We ran harmonic transition-state theory on r2SCAN+rVV10//rev-vdW-DF2 on MoOBr* dissociation to MoBr* + O* at the (111) surface of molybdenum (remark: the same calculation in rev-vdW-DF2 missed its lab check on barriers) and found that its log10 of the forward rate constant in s⁻¹ (200 °C) is 4.2, its log10 of the forward rate constant in s⁻¹ (300 °C) is 5.7, its log10 of the forward rate constant in s⁻¹ (400 °C) is 6.8 and its log10 of the backward rate constant in s⁻¹ (300 °C, per site at unit coverages) is 6.6.
We ran LDA on polar orthorhombic HfO$_{2}$ (space group 29) with a cation-site Si fraction of 3.12% (stress-free, one quasi-random Hf31SiO64 cell) (remark: not checked against measurements) and found that its lattice constant a is 5.190 Å, its lattice constant b is 4.962 Å and its lattice constant c is 4.985 Å.
We ran r2SCAN + T-matrix and Boltzmann transport on Pt on Al's site in wurtzite AlN [P63mc] (neutral, 3 unpaired electrons, 1e20 defects/cm³) (remark: this method missed its lab check; leaves out scattering by the defect's spin or reorientation) and found that its mean phonon-defect scattering rate from the mass change alone (2 THz) is 8.6 ns⁻¹, its mean phonon-defect scattering rate from the mass change alone (3 THz) is 170 ns⁻¹, its mean phonon-defect scattering rate from the mass change alone (4 THz) is 520 ns⁻¹, its mean phonon-defect scattering rate from the mass change alone (6 THz) is 85 ns⁻¹, its mean phonon-defect scattering rate from the mass change alone (8 THz) is 56 ns⁻¹ and its mean phonon-defect scattering rate from the mass change alone (12 THz) is 76 ns⁻¹.
We ran HSE06-D3(BJ) on r2SCAN+rVV10 geometries on one H$_{2}$O molecule on unsupported monolayer h-BN containing a four-vacancy cluster (one N site and its three first neighbors) with substitutional O at its 6 edge sites (remark: r2SCAN+rVV10 missed its lab check on the few such cases measured) and found that its adsorption energy (in its physisorption well, negative if bound) is -0.370 eV.
We ran ωB97X-D3(BJ) on the addition WOCl$_{4}$(g) + SiH$_{4}$(g) → W(SiH$_{3}$)(OH)Cl$_{4}$(g) and found that its activation entropy at 298 K and 1 bar (from separated reactants, singlet path) is -141.5 J/(mol K) and its zero-point contribution to the activation enthalpy (from separated reactants, singlet path) is 0.6 kJ/mol.
We ran rev-vdW-DF2//r2SCAN+rVV10 on hexafluoroacetylacetone (enol) adsorbed on hydroxylated anatase TiO2(001), with 4.7 terminal OH per nm² (coverage 0.78 per nm², intact) (remark: not checked against measurements; the real surface's reconstruction is left out) and found that its adsorption energy (negative if bound) is -0.69 eV.
When the elementary step MoF$_{6}$(ads) + Si(ads) → MoF$_{5}$(ads) + SiF(ads) on tetragonal MoSi$_{2}$(112) with Si termination is calculated with rev-vdW-DF2 (remark: this method puts whole depositions too far uphill; the surface itself rearranges), the reaction energy (each species adsorbed separately) is -0.57 eV.
When the reaction MoO2Cl2 → MoO2Cl* + Cl* at a full inhibitor layer of (dimethylamino)trimethylsilane (bound by SiMe3(NMe2) → SiC5H14N* + ½ H2; 1.8 per nm²) on bare Pt(111) (1.67 nm² cell) is calculated with r2SCAN+rVV10 (remark: not checked against measurements), the transition-state energy (relative to the separated reactants) is -1.19 eV, the shift of the transition-state energy by the inhibitor (inhibited less uninhibited surface, each at its best site) is 0.40 eV and the reaction energy (from the separated reactants to the adsorbed products) is -1.34 eV.
When the point defect $\mathrm{Mn_{Ga}}$ in InGaZnO$_{4}$ [P2/m] (with its cations ordered, net spin 4 μB at charge 0 and 5 μB at charge -1) is calculated with HSE06 (remark: such values missed their lab check), the relaxation energy (charge 0, from the geometry of charge -1) is 1.44 eV, the Huang Rhys factor (charge 0, from the geometry of charge -1) is 31, the effective phonon energy (charge 0, along the 0/-1 configuration coordinate) is 43 meV, the effective phonon energy (charge -1, along the 0/-1 configuration coordinate) is 35 meV and the emission width at 0 K (hole capture at charge -1) is 0.55 eV.
When H_i in a-In-Ga-Zn-O (In:Ga:Zn = 4:1:1) (174-atom sample no. 3, Fermi level at the conduction band minimum, against ½H2) is calculated with HISS (remark: a learned potential made the glass; the activation energy is too high, to judge by measurements), the lowest formation energy plus long-range migration barrier (charge +1) is 0.45 eV.
We ran r2SCAN+rVV10 on wurtzite AlN with B on 4.17% of the cation sites ((0001) film at -2% biaxial strain, one quasi-random Al46B2N48 cell, single domain) (remark: not checked against measurements) and found that its elastic constant C11 is 457 GPa, its elastic constant C12 is 174 GPa, its elastic constant C13 is 113 GPa, its elastic constant C33 is 450 GPa and its elastic constant C44 is 117 GPa.
We ran ωB97M-V/SMD//B3LYP-D4 on Y silicate Y-O scission by HF$_{2}$⁻ (Y(OH)$_{2}$(H$_{2}$O)-OSi(OH)$_{3}$ cluster, aqueous phase) (3 further explicit waters, etchant at 1 mol/L, a path on which the metal first binds the new group) (remark: this method missed its lab check; the change with temperature is unreliable; the metal has fewer neighbors than in many solids, so may react far more easily than its film; the metal may hold too few waters; ωB97M-V's barriers on metals are below measured ones; forms with a further bridge, which can be much lower, were left out) and found that its Gibbs energy barrier at 80 °C (largest rise from the reactants or any minimum reached first) is 48.8 kJ/mol and its log10 of the Eyring rate per bond in s⁻¹ (80 °C, 1 mol/L of etchant) is 5.6.